Calculated properties

OH-terminated GaN(0001) with H₂O replacing OH on one in four of the top Ga atoms, Cl atom (bonded to Ga of the surface; accepting an H bond from O) of reacted SiMe3Cl (split into C3H10OSi (with OH from the slab, with no bond to the surface) and Cl (on Ga)), surface concentration Γ = 0.95 nm⁻² | r2SCAN+rVV10 (remark: the slab has an unscreened polarization field; the surface is metastable, as it has a lower form; other products may be lower) | d(Cl–Ga_surf): 2.20 Å | H···A distance as acceptor A in O–H···A: 2.53 Å | z coordinate relative to the highest non-hydrogen atom of the slab without adsorbate: 0.3 Å